Relaxed structures from a DFT study of Ga on Si's site near the interface of SiO2 on the polar faces of Al0.25Ga0.75N

They can include metastable forms and reference structures, such as a clean host or a free molecule. Learned potentials proposed many of the starting structures, and made any amorphous part.

A periodic cell (Al20Ga60H6N75O73Si32, net moment 1 μB), relaxed in HSE06:
266
Lattice="11.4786 0 0 -0.4415 11.4701 0 0.8757 -0.6175 24.9292" pbc="T T T"
N 8.505 7.192 0.542
N 2.33 8.851 0.482
N 4.65 11.083 0.626
N 9.428 4.173 0.717
N 0.183 6.46 0.741
N 5.437 7.953 0.733
N 6.257 4.906 0.771
N 3.316 5.73 0.756
N 1.917 0.437 0.9
N 7.252 1.926 0.9
N 1.062 3.411 0.879
N 10.784 9.581 0.879
N 7.814 10.345 0.9
N 10.403 1.147 0.962
N 4.16 2.708 0.966
Ga 3.777 0.868 1.345
Ga 8.048 5.415 1.279
Ga 1.946 7.052 1.294
Ga 10.321 7.73 1.261
Ga 7.238 8.534 1.344
Ga 4.116 9.322 1.25
Al 1.086 10.084 1.299
Ga 6.819 0.108 1.378
Ga 9.045 2.41 1.432
Ga 11.182 4.715 1.367
Al 5.043 6.188 1.404
Al 0.625 1.675 1.484
Ga 5.93 3.19 1.524
Ga 2.816 3.986 1.452
Al 9.522 10.874 1.473
N 10.318 7.748 3.24
N 1.145 10.011 3.226
N 6.811 0.119 3.33
N 3.766 0.888 3.319
N 11.213 4.717 3.312
N 8.073 5.471 3.267
N 5.044 6.244 3.305
N 2.013 7.044 3.283
N 7.197 8.51 3.291
N 4.147 9.258 3.255
N 9.491 10.822 3.346
N 0.669 1.676 3.35
N 9.017 2.435 3.377
N 5.941 3.233 3.437
N 2.846 4.024 3.385
Ga 1.991 0.356 3.896
Ga 9.439 4.242 3.947
Al 6.358 5.003 3.942
Al 3.299 5.776 3.928
Ga 0.21 6.508 3.896
Ga 8.56 7.244 3.906
Al 5.461 8.013 3.888
Al 2.427 8.789 3.907
Ga 10.831 9.525 3.886
Ga 7.702 10.305 3.926
Ga 4.611 11.053 3.942
Ga 10.37 1.156 3.951
Ga 7.249 1.908 3.978
Ga 4.155 2.689 3.98
Ga 1.073 3.47 3.979
N 1.989 0.373 5.844
N 6.374 5.005 5.837
N 3.277 5.79 5.828
N 5.466 8.053 5.801
N 2.465 8.779 5.841
N 10.836 9.544 5.84
N 10.377 1.155 5.891
N 7.242 1.884 5.909
N 4.151 2.694 5.923
N 1.049 3.487 5.915
N 9.506 4.259 5.894
N 0.249 6.486 5.868
N 8.59 7.273 5.855
N 7.675 10.347 5.883
N 4.645 11.052 5.912
Al 1.985 7.018 6.442
Ga 9.486 10.817 6.446
Al 6.82 0.135 6.473
Ga 3.738 0.886 6.505
Ga 0.684 1.664 6.491
Ga 9.03 2.447 6.453
Ga 5.943 3.22 6.504
Ga 2.828 4.015 6.511
Al 11.245 4.746 6.498
Ga 8.132 5.497 6.526
Ga 5.046 6.266 6.518
Ga 10.371 7.764 6.477
Ga 7.243 8.532 6.471
Al 4.21 9.293 6.463
Ga 1.118 10.07 6.477
N 2.004 7.025 8.34
N 6.826 0.169 8.365
N 0.736 1.617 8.438
N 9.031 2.449 8.369
N 11.262 4.74 8.392
N 10.365 7.79 8.419
N 7.231 8.501 8.425
N 4.279 9.277 8.398
N 9.496 10.813 8.388
N 3.713 0.936 8.466
N 5.917 3.253 8.455
N 2.86 4.003 8.454
N 8.093 5.477 8.475
N 5.095 6.255 8.504
N 1.154 10.124 8.46
Ga 10.379 1.179 8.901
Ga 2.47 8.793 8.886
Ga 7.688 10.313 8.941
Ga 7.275 1.962 9.035
Al 4.159 2.739 8.971
Ga 9.487 4.217 9.036
Ga 0.239 6.537 9.04
Ga 10.852 9.56 9.045
Ga 4.633 11.13 8.993
Al 2.017 0.392 9.124
Ga 1.092 3.438 9.081
Al 6.373 4.978 9.132
Ga 8.604 7.261 9.098
Al 5.547 7.985 9.082
Ga 3.292 5.782 9.17
N 10.356 1.2 10.797
N 4.121 2.788 10.801
O 2.742 8.68 10.793
N 9.52 4.15 10.946
N 7.685 10.326 10.868
N 7.324 1.965 10.996
N 1.026 3.358 11.038
N 0.307 6.638 10.959
N 8.628 7.249 11.034
N 5.543 8.018 11.047
N 10.784 9.629 10.997
N 4.612 11.094 10.991
N 2.027 0.427 11.092
N 6.379 4.943 11.067
N 3.198 5.874 11.16
Ga 9.425 10.902 11.221
Al 4.299 9.321 11.292
Ga 11.279 4.787 11.54
Ga 6.864 0.175 11.557
Ga 3.853 1.059 11.575
Al 0.559 1.581 11.563
Al 9.101 2.409 11.568
Ga 5.864 3.12 11.574
Ga 2.789 3.984 11.697
Ga 8.208 5.425 11.653
Al 1.933 7.268 11.678
Ga 7.343 8.548 11.656
Ga 5.041 6.189 11.84
Ga 10.386 7.804 11.752
Ga 0.761 10.368 12.025
N 1.588 8.88 12.929
O 11.649 0.442 13.026
O 5.04 1.905 12.998
O 9.496 1.931 13.193
H 2.81 3.728 13.201
O 7.037 -0.029 13.306
O 11.385 5.183 13.296
H 10.492 7.985 13.283
O 8.689 5.166 13.368
O 7.475 8.886 13.421
O 5.198 5.726 13.611
Si 10.298 0.802 14.006
Si 7.402 10.329 14.128
Si 10.063 5.175 14.202
O 3.547 7.494 14.192
O 8.979 10.907 14.179
O 3.993 10.278 14.495
Si 5.15 2.183 14.623
Ga 2.672 9.016 14.593
O 6.342 3.301 14.732
Si 4.264 6.213 14.851
O 3.677 2.636 15.11
O 10.132 3.881 15.163
O 3.056 5.162 15.19
O 10.038 6.46 15.206
O 10.849 1.36 15.403
O 5.545 0.941 15.541
O 6.53 10.211 15.495
O 1.137 3.263 15.637
Si 5.009 10.798 15.653
Si 2.683 3.714 15.789
O 7.704 5.461 15.873
Si 11.081 2.876 15.963
Si 7.064 3.958 16.033
O 1.805 9.155 16.111
O 5.054 6.473 16.293
Si 8.865 6.552 16.296
O 8.493 8.128 16.507
O 8.094 2.895 16.667
O 10.787 9.492 16.67
O 5.867 4.146 17.112
O 4.478 10.439 17.151
Si 0.789 9.203 17.307
Si 9.326 9.267 17.32
O 2.914 3.733 17.362
O 10.565 2.899 17.513
O 8.461 10.624 17.509
Si 5.531 5.642 17.638
O 9.392 6.072 17.75
Si 9.004 2.822 18.011
O 0.814 7.788 18.128
O 1.189 10.413 18.34
O 6.856 6.122 18.495
Si 3.051 4.509 18.748
O 4.319 5.523 18.696
Si 4.68 10.896 18.695
Si 8.265 -0.098 18.816
O 8.725 1.442 18.779
O 9.687 8.827 18.841
O 6.681 -0.234 18.877
Si 8.368 5.63 18.922
O 4.308 0.803 18.996
O 8.539 4.017 19.018
O 1.744 5.41 19.046
Si 1.277 6.916 19.405
O 4.229 9.685 19.701
O 3.265 3.298 19.78
Si 1.041 10.971 19.854
Si 3.475 1.724 20.049
O 1.996 1.023 20.075
O 2.543 7.651 20.089
Si 9.735 9.759 20.169
O 8.407 10.668 20.163
O 8.842 6.313 20.305
O 10.97 10.797 20.273
O 11.508 6.745 20.439
Si 3.141 9.016 20.708
O 1.929 10.074 20.864
Si 10.068 7.027 21.088
O 9.829 8.618 21.294
O 4.333 1.787 21.419
O 5.825 -0.273 22.102
O 3.623 8.648 22.228
Si 5.253 1.143 22.557
O 10.027 6.433 22.619
O 6.137 8.652 23.213
O 6.428 1.958 23.329
O 5.364 4.221 23.256
O 11.486 4.303 23.317
O 1.566 7.33 23.308
O 10.239 1.925 23.424
O 8.786 4.083 23.427
O 2.77 4.713 23.389
O 1.575 0.879 23.545
O 7.387 6.263 23.459
O 8.23 -0.548 23.631
O 4.675 6.635 23.592
Si 2.729 8.383 23.573
Ga 6.045 10.394 23.556
O 4.154 0.667 23.732
Ga 7.022 3.714 23.734
Ga 1.208 5.585 23.709
Si 8.934 6.758 23.748
O 8.716 8.342 23.652
O 2.056 9.872 23.731
O 10.358 10.344 23.663
Si 10.227 3.471 23.828
Ga 11.31 0.59 23.904
Si 4.219 5.094 23.885
Si 6.148 7.254 23.889
Si 2.756 -0.042 24.068
Si 8.887 9.868 24.059
H 8.1 1.274 24.805
H 1.965 2.776 24.785
H 11.604 9.062 24.789
H 5.122 2.115 24.88

A periodic cell (Al20Ga60H6N75O73Si32, charge -1), relaxed in HSE06:
266
Lattice="11.4786 0 0 -0.4415 11.4701 0 0.8757 -0.6175 24.9292" pbc="T T T"
N 8.501 7.167 0.502
N 2.318 8.831 0.453
N 4.636 11.06 0.599
N 9.417 4.151 0.69
N 6.25 4.886 0.749
N 3.307 5.709 0.727
N 0.174 6.44 0.712
N 5.43 7.928 0.7
N 10.771 9.559 0.847
N 1.901 0.416 0.868
N 10.387 1.127 0.932
N 7.239 1.901 0.873
N 4.15 2.687 0.95
N 1.049 3.389 0.851
N 7.798 10.319 0.866
Ga 10.307 7.708 1.239
Ga 4.106 9.297 1.228
Ga 3.761 0.844 1.323
Ga 11.169 4.694 1.344
Ga 8.041 5.398 1.261
Ga 1.935 7.029 1.273
Ga 7.232 8.507 1.317
Al 1.071 10.063 1.276
Ga 6.807 0.083 1.361
Ga 9.029 2.388 1.411
Ga 2.804 3.965 1.428
Al 5.032 6.167 1.382
Al 9.505 10.851 1.444
Al 0.608 1.651 1.458
Ga 5.923 3.166 1.505
N 8.056 5.45 3.244
N 10.294 7.722 3.212
N 4.129 9.229 3.221
N 1.125 9.985 3.193
N 6.797 0.091 3.305
N 3.749 0.857 3.287
N 0.648 1.647 3.318
N 8.997 2.408 3.349
N 11.191 4.692 3.284
N 5.028 6.219 3.277
N 1.993 7.015 3.253
N 7.181 8.484 3.261
N 9.468 10.795 3.312
N 5.931 3.208 3.412
N 2.829 3.999 3.356
Ga 1.971 0.329 3.874
Ga 10.348 1.125 3.929
Ga 4.144 2.659 3.947
Ga 1.052 3.44 3.946
Ga 9.415 4.212 3.928
Al 6.342 4.979 3.924
Al 3.284 5.751 3.907
Ga 0.185 6.484 3.876
Ga 8.537 7.224 3.9
Al 5.445 7.989 3.869
Al 2.406 8.762 3.881
Ga 10.808 9.501 3.863
Ga 7.684 10.275 3.918
Ga 4.597 11.022 3.921
Ga 7.233 1.876 3.97
N 1.966 0.346 5.812
N 6.353 4.982 5.813
N 3.262 5.761 5.802
N 0.213 6.46 5.84
N 8.555 7.254 5.847
N 5.445 8.031 5.773
N 2.434 8.745 5.799
N 10.807 9.516 5.805
N 10.347 1.118 5.857
N 7.221 1.847 5.897
N 4.141 2.657 5.877
N 1.022 3.453 5.871
N 9.471 4.222 5.869
N 7.655 10.313 5.869
N 4.629 11.014 5.876
Al 1.957 6.988 6.413
Al 4.173 9.259 6.448
Ga 9.466 10.785 6.447
Al 6.798 0.093 6.479
Ga 3.728 0.848 6.472
Ga 0.646 1.63 6.466
Ga 9.013 2.404 6.455
Ga 5.924 3.194 6.484
Ga 2.809 3.967 6.455
Al 11.214 4.708 6.453
Ga 8.108 5.472 6.517
Ga 5.037 6.256 6.504
Ga 10.337 7.751 6.469
Ga 7.203 8.512 6.499
Ga 1.088 10.037 6.455
N 11.219 4.687 8.331
N 1.965 6.965 8.3
N 6.803 0.119 8.364
N 3.711 0.895 8.41
N 0.683 1.591 8.398
N 9.015 2.396 8.368
N 5.898 3.237 8.428
N 2.845 3.929 8.383
N 10.321 7.781 8.411
N 4.217 9.239 8.351
N 1.11 10.102 8.406
N 9.483 10.774 8.376
N 8.069 5.456 8.461
N 5.092 6.257 8.488
N 7.17 8.488 8.456
Al 4.149 2.682 8.936
Ga 2.42 8.758 8.915
Al 1.996 0.383 9.036
Ga 10.348 1.109 8.968
Ga 7.242 1.922 9.013
Ga 1.064 3.404 9.028
Ga 9.453 4.18 9.012
Ga 3.304 5.699 9.035
Ga 0.171 6.478 8.955
Ga 7.7 10.292 8.992
Ga 4.6 11.053 9.012
Al 6.352 4.961 9.128
Ga 8.554 7.251 9.106
Ga 10.83 9.552 9.089
Al 5.455 8.019 9.157
N 4.123 2.725 10.765
N 2.411 8.676 10.824
N 10.34 1.129 10.865
N 9.472 4.124 10.916
N 0.215 6.502 10.878
N 7.745 10.302 10.899
N 2.027 0.426 10.952
N 7.292 1.935 10.954
N 1.02 3.335 10.964
N 3.243 5.722 11.008
N 8.58 7.255 11.043
N 4.592 11.044 10.975
N 6.352 4.935 11.071
N 5.384 8.09 11.143
N 10.893 9.601 11.075
Al 1.937 6.968 11.243
Ga 6.841 0.124 11.49
Ga 3.839 0.992 11.519
Al 0.596 1.561 11.529
Al 9.061 2.385 11.532
Ga 11.231 4.691 11.526
Ga 9.484 10.84 11.541
Ga 5.847 3.087 11.566
Ga 2.788 3.892 11.632
Ga 8.188 5.417 11.648
Ga 1.267 10.087 11.595
Ga 10.386 7.763 11.735
Ga 7.256 8.559 11.675
Al 3.966 9.377 11.66
Ga 5.012 6.219 11.801
O 2.694 9.989 12.929
O 5.057 1.96 13.014
O 11.778 1.022 13.163
O 9.365 2.171 13.22
H 2.807 3.749 13.152
O 7.052 0.014 13.254
O 11.359 5.152 13.271
H 10.577 7.863 13.257
O 8.675 5.234 13.372
O 7.595 8.967 13.428
O 5.047 5.879 13.599
O 9.171 11.066 13.656
Si 10.351 1.117 13.916
Si 7.575 10.462 14.003
Si 10.054 5.241 14.195
O 3.221 7.538 14.27
Si 5.185 2.227 14.632
Ga 2.979 9.288 14.675
O 6.355 3.376 14.756
Si 4.093 6.306 14.839
O 4.639 9.952 14.8
O 3.708 2.649 15.153
O 10.145 4.021 15.249
O 2.982 5.154 15.187
O 10.026 6.563 15.172
O 5.615 0.983 15.543
O 10.613 1.459 15.469
O 7.06 10.574 15.535
O 1.125 3.202 15.689
Si 2.666 3.702 15.801
Si 5.46 10.879 15.792
O 7.7 5.574 15.88
Si 11.038 2.944 16.016
Si 7.068 4.06 16.045
O 1.804 9.514 15.986
O 4.951 6.572 16.26
Si 8.884 6.655 16.292
O 8.554 8.238 16.58
O 8.083 3.009 16.739
O 10.811 9.649 16.723
O 5.856 4.269 17.102
Si 0.863 9.371 17.244
O 4.981 10.55 17.31
O 2.915 3.777 17.377
Si 9.373 9.375 17.413
O 10.566 3.023 17.579
Si 5.508 5.772 17.591
O 9.402 6.144 17.742
O 8.497 10.709 17.71
O 0.937 7.905 17.998
Si 9.008 2.951 18.074
O 6.843 6.264 18.448
O 1.289 10.508 18.35
Si 3.08 4.594 18.732
O 4.322 5.637 18.677
O 8.806 1.582 18.888
Si 8.345 5.76 18.906
O 9.791 8.918 18.918
Si 4.884 10.994 18.855
Si 8.387 0.037 19.021
O 4.395 0.851 19.039
O 1.775 5.509 19.016
O 8.509 4.15 19.065
O 6.816 -0.053 19.261
Si 1.307 7.03 19.316
O 4.365 9.716 19.741
O 3.363 3.402 19.781
Si 1.61 -0.391 19.856
O 2.064 1.153 20.043
Si 3.555 1.822 20.047
O 2.535 7.786 20.049
O 8.821 6.477 20.275
O 11.509 6.841 20.319
Si 9.879 9.844 20.251
O 8.596 10.806 20.332
O 11.126 10.86 20.335
Si 3.222 9.088 20.71
O 2.104 10.242 20.873
Si 10.101 7.1 21.052
O 4.383 1.861 21.435
O 9.952 8.686 21.358
O 5.794 -0.277 22.108
O 3.644 8.64 22.226
Si 5.256 1.152 22.568
O 10.042 6.432 22.559
O 5.36 4.193 23.236
O 6.145 8.63 23.181
O 6.445 1.939 23.347
O 11.481 4.291 23.293
O 1.569 7.312 23.269
O 10.229 1.916 23.388
O 8.787 4.085 23.398
O 2.767 4.698 23.356
O 7.389 6.242 23.42
O 1.556 0.86 23.512
Ga 6.031 10.369 23.543
O 8.216 -0.574 23.598
O 4.68 6.609 23.558
O 8.717 8.316 23.616
Si 2.725 8.37 23.552
O 10.343 10.332 23.642
O 4.129 0.681 23.715
Ga 7.024 3.708 23.726
Ga 1.207 5.57 23.687
Si 8.942 6.731 23.699
O 2.046 9.858 23.695
Si 10.222 3.459 23.804
Ga 11.291 0.577 23.882
Si 4.216 5.073 23.858
Si 6.151 7.232 23.858
Si 2.74 -0.055 24.038
Si 8.873 9.844 24.029
H 8.079 1.251 24.779
H 1.952 2.756 24.757
H 11.589 9.039 24.758
H 5.117 2.099 24.866

A periodic cell (Al20Ga59H6N75O73Si33), relaxed in r2SCAN:
266
Lattice="11.4786 0 0 -0.4415 11.4701 0 0.8757 -0.6175 24.9292" pbc="T T T"
N 2.315 8.852 0.445
N 8.511 7.189 0.509
N 4.648 11.08 0.593
N 9.422 4.168 0.697
N 6.26 4.905 0.75
N 3.313 5.73 0.733
N 0.176 6.457 0.72
N 5.442 7.947 0.695
N 1.904 0.431 0.871
N 10.396 1.144 0.94
N 7.247 1.921 0.877
N 4.158 2.712 0.95
N 1.055 3.408 0.857
N 10.778 9.582 0.855
N 7.812 10.342 0.854
Ga 10.314 7.728 1.243
Ga 4.114 9.316 1.216
Ga 3.771 0.867 1.315
Ga 8.049 5.417 1.268
Ga 1.939 7.047 1.273
Ga 7.242 8.532 1.318
Al 1.077 10.081 1.289
Ga 6.817 0.101 1.357
Ga 9.037 2.406 1.422
Ga 2.808 3.986 1.436
Ga 11.174 4.71 1.352
Al 5.042 6.186 1.382
Al 0.616 1.673 1.468
Ga 5.931 3.187 1.511
Al 9.51 10.871 1.455
N 10.302 7.743 3.221
N 4.137 9.25 3.227
N 1.13 10.008 3.209
N 6.807 0.113 3.31
N 3.756 0.883 3.29
N 0.654 1.672 3.333
N 11.198 4.708 3.297
N 8.064 5.468 3.26
N 5.037 6.237 3.283
N 2.001 7.035 3.264
N 7.192 8.507 3.268
N 9.474 10.819 3.327
N 9.005 2.428 3.369
N 5.935 3.228 3.426
N 2.834 4.016 3.37
Ga 1.981 0.358 3.88
Ga 9.425 4.234 3.947
Al 6.348 4.998 3.937
Al 3.293 5.767 3.91
Ga 0.189 6.501 3.88
Ga 8.546 7.243 3.908
Al 5.456 8.007 3.867
Al 2.413 8.784 3.883
Ga 10.809 9.52 3.872
Ga 7.69 10.297 3.929
Ga 4.603 11.051 3.918
Ga 10.357 1.148 3.951
Ga 7.238 1.898 3.981
Ga 4.147 2.68 3.967
Ga 1.06 3.462 3.971
N 1.976 0.38 5.825
N 6.359 5 5.836
N 3.27 5.778 5.809
N 0.217 6.473 5.85
N 5.458 8.045 5.779
N 2.443 8.769 5.815
N 10.805 9.533 5.822
N 10.358 1.142 5.89
N 7.225 1.869 5.919
N 4.142 2.684 5.913
N 1.03 3.481 5.909
N 9.485 4.247 5.899
N 8.566 7.269 5.864
N 7.657 10.338 5.889
N 4.636 11.05 5.885
Al 1.958 6.995 6.401
Al 4.199 9.291 6.426
Ga 1.084 10.075 6.434
Al 6.8 0.119 6.497
Ga 3.732 0.873 6.5
Ga 0.662 1.658 6.495
Ga 9.014 2.432 6.471
Ga 5.931 3.215 6.511
Ga 2.814 4.001 6.5
Al 11.223 4.736 6.501
Ga 8.114 5.489 6.54
Ga 5.035 6.27 6.521
Ga 10.349 7.758 6.482
Ga 7.217 8.528 6.503
Ga 9.467 10.806 6.462
N 1.966 6.983 8.285
N 4.25 9.27 8.331
N 6.799 0.138 8.399
N 0.707 1.61 8.444
N 9.012 2.426 8.391
N 2.844 3.981 8.445
N 11.238 4.724 8.4
N 10.338 7.783 8.434
N 1.111 10.135 8.4
N 9.487 10.794 8.406
N 3.706 0.92 8.463
N 5.902 3.254 8.469
N 8.07 5.469 8.495
N 5.08 6.27 8.518
N 7.185 8.503 8.47
Ga 2.434 8.782 8.726
Ga 10.356 1.151 8.954
Ga 7.247 1.938 9.05
Al 4.146 2.722 8.969
Ga 0.214 6.523 9.041
Ga 7.694 10.306 9.005
Ga 4.596 11.071 9.042
Al 1.999 0.385 9.092
Ga 1.074 3.422 9.093
Ga 9.464 4.202 9.055
Ga 3.276 5.768 9.123
Ga 8.567 7.261 9.121
Al 5.468 8.026 9.14
Ga 10.846 9.55 9.066
Al 6.347 4.982 9.156
O 2.504 8.717 10.577
N 4.108 2.78 10.805
N 10.342 1.169 10.851
N 7.742 10.312 10.936
N 7.288 1.929 11.008
N 9.495 4.133 10.969
N 0.292 6.614 10.976
N 4.543 11.021 11.04
N 2.033 0.388 11.069
N 1.029 3.325 11.055
N 6.344 4.956 11.123
N 3.199 5.864 11.115
N 8.58 7.258 11.062
N 5.383 8.086 11.115
N 10.905 9.586 11.061
Ga 9.512 10.861 11.401
Ga 3.851 1.044 11.546
Ga 6.826 0.119 11.565
Al 0.561 1.527 11.622
Al 9.064 2.384 11.594
Ga 5.851 3.105 11.589
Ga 11.271 4.749 11.558
Al 1.972 7.235 11.554
Al 3.964 9.29 11.594
Ga 2.781 3.977 11.696
Ga 8.196 5.424 11.683
Ga 7.251 8.551 11.688
Ga 5.009 6.242 11.846
Ga 10.361 7.774 11.787
Ga 1.165 10.095 11.79
N 2.396 8.968 12.901
O 5.061 1.929 13.02
O 11.605 0.653 13.129
H 2.872 3.846 13.209
O 6.921 -0.104 13.328
O 9.335 1.997 13.263
O 11.386 5.153 13.314
H 10.471 7.932 13.308
O 8.677 5.189 13.404
O 7.461 8.854 13.465
O 5.004 6.098 13.68
Si 10.241 0.905 14.031
Si 7.393 10.318 14.129
O 8.958 10.943 14.089
Si 10.064 5.181 14.223
Si 5.151 2.196 14.642
Si 2.808 9.076 14.63
O 3.996 10.198 14.669
O 6.309 3.348 14.809
O 3.403 7.662 15.036
O 3.659 2.609 15.105
Si 4.221 6.28 15.08
O 10.139 3.916 15.22
O 10.049 6.475 15.224
O 3.06 5.147 15.267
O 10.716 1.387 15.494
O 6.577 10.223 15.547
O 5.55 0.942 15.557
O 1.142 3.236 15.694
O 1.676 9.424 15.737
Si 5.073 10.812 15.749
Si 2.691 3.679 15.831
O 7.724 5.434 15.936
Si 11.07 2.89 16.016
Si 7.096 3.928 16.116
Si 8.881 6.544 16.323
O 5.137 6.372 16.442
O 8.487 8.121 16.515
O 10.777 9.518 16.611
O 8.146 2.852 16.707
Si 0.828 9.297 17.122
O 4.514 10.459 17.226
O 5.961 4.068 17.272
Si 9.333 9.264 17.305
O 3.013 3.662 17.393
O 8.482 10.628 17.524
O 10.614 2.949 17.583
Si 5.597 5.562 17.788
O 9.433 6.081 17.776
O 0.987 7.864 17.908
Si 9.055 2.821 18.063
O 1.279 10.468 18.18
O 6.908 6.11 18.61
Si 8.314 -0.09 18.846
O 8.817 1.436 18.839
Si 3.055 4.492 18.76
O 4.367 5.449 18.822
O 9.725 8.792 18.81
Si 4.726 10.958 18.759
O 6.725 -0.16 18.908
O 1.758 5.454 18.878
O 4.346 0.869 19.012
Si 8.438 5.631 18.974
O 8.585 4.016 19.066
Si 1.347 6.978 19.239
O 4.281 9.742 19.75
Si 1.075 10.961 19.73
O 3.157 3.317 19.848
O 2.017 0.997 20.04
O 2.634 7.653 19.951
Si 3.467 1.75 20.07
Si 9.783 9.748 20.126
O 10.99 10.82 20.093
O 8.431 10.621 20.174
O 8.936 6.326 20.339
O 11.58 6.842 20.291
Si 3.159 9.005 20.664
O 1.89 10.007 20.749
Si 10.183 7.06 21.068
O 9.95 8.652 21.283
O 4.33 1.817 21.436
O 5.806 -0.275 22.077
O 3.603 8.62 22.187
Si 5.26 1.149 22.556
O 10.134 6.46 22.606
O 5.355 4.179 23.249
O 6.146 8.649 23.166
O 6.462 1.942 23.316
O 11.503 4.273 23.294
O 1.535 7.336 23.27
O 10.216 1.916 23.399
O 8.796 4.1 23.389
O 2.765 4.728 23.354
O 7.42 6.264 23.408
O 1.572 0.895 23.506
O 4.704 6.614 23.547
Si 2.703 8.389 23.537
Ga 6.047 10.39 23.527
O 8.233 -0.551 23.573
O 8.745 8.34 23.591
O 10.367 10.351 23.611
O 4.155 0.678 23.728
Ga 7.033 3.712 23.722
Ga 1.195 5.586 23.691
Si 8.975 6.755 23.701
O 2.05 9.888 23.661
Si 10.226 3.463 23.807
Si 6.17 7.248 23.846
Ga 11.307 0.596 23.886
Si 4.219 5.086 23.859
Si 2.747 -0.033 24.04
Si 8.895 9.869 24.009
H 8.096 1.276 24.78
H 1.958 2.782 24.76
H 11.595 9.056 24.762
H 5.119 2.136 24.864
